Calculated properties

According to ωB97M-V/SMD//B3LYP-D4, the fourth transition state in the aqueous cleavage of the Ti-N bond of TiF3-NHTi(OH)3 (a cluster model of the oxidised surface of a nitride of Ti) by HO2⁻ (keeping its O-O bond) (3 further explicit waters, etchant at 1 mol/L, a path on which the metal first binds the new group; at this point: Ti-N breaks) has a Ti-N Wiberg bond order (bond to the leaving group) of 0.06, an IAO charge on the central Ti atom of 1.54 e and a leaving N atom charge (IAO) of -0.92 e.
According to ωB97M-V/SMD//B3LYP-D4, the second transition state in the aqueous cleavage of the Ti-N bond of TiF3-NH2 (a cluster model of the oxidised surface of a nitride of Ti) by HCl (3 further explicit waters, etchant at 1 mol/L, its parts already together, a path on which the metal first binds the new group; at this point: Ti-N breaks) has a Ti-N Wiberg bond order (bond to the leaving group) of 0.07, an IAO charge on the central Ti atom of 1.52 e and a leaving N atom charge (IAO) of -0.85 e.